Simulation summary

Crystal, Symmetry, Method, Remark, Formation energy per atom [eV/atom]
3R-TaSe2, R3m, r2SCAN+rVV10, doubtful: it includes the strain energy of another functional's geometry, -0.92